| crystal | space group | case | method | remark | solution energy at the solubility limit [eV] | ΔV on adding the solute [Å³ per solute atom] |
|---|---|---|---|---|---|---|
| C49 titanium disilicide | - | dilute solid solution of ruthenium | r2SCAN | it replaces Si | 1.66 | 2.6 |
| MnP-type PdGe | Pnma | dilute Ti solute | r2SCAN | it replaces Pd | 0.84 | 1.8 |